DFT results

YScIn2N4 [No. 99], (1 1 0)-oriented surface, 4.7 Å thick layer
functional: HSE06
calculated smallest valence-to-conduction band gap at the same k-point: 1.661 eV

manganese(IV) oxide, film with its surfaces parallel to the (001) planes, ~10 Å thick, outermost O replaced by Se
functional: BEEF-vdW
electronic DOS in a window of about ±0.2 eV centered on the Fermi energy: 0.392 states/eV per atom
spin polarization P close to the Fermi level: 12.99 %
maximum spin magnetic moment on a single atom: 2.903 Bohr magnetons

Ca2Pd2Cu, film with its surfaces parallel to the (100) planes, ~7 Å thick, indexed on the ordered crystal's axes
functional: HSE06
calculated bandgap energy: 0.00 eV

PdPtSb2 [No. 164], (10-10)-oriented surface, 10.7 Å thick layer
functional: HSE06
remark: doubtful: it includes the strain energy of another functional's geometry
surface energy σ: 0.72 J/m²

Ta3NbV2C3 [No. 8], neutral vanadium self-interstitial, 27-atom supercell, referenced to the pure elements
functional: rev-vdW-DF2
remark: doubtful: it includes the strain energy of another functional's geometry
formation energy E_f: 3.96 eV

Ag2ZnCl4 [No. 82], selenium substitutional on chlorine (SeCl), 12.5% Se-doped
functional: HSE06
total spin moment ms of the cell: 1 Bohr magnetons

Mg2HgSe3 [No. 9], (0 1 0)-oriented surface, 19.1 Å thick layer
functional: r2SCAN+SOC
remark: doubtful: it includes the strain energy of another functional's geometry
surface energy σ: 0.37 J/m²

TiSnPtS6 [No. 146]
functional: LDA
conduction-band effective mass: 1.09 m_e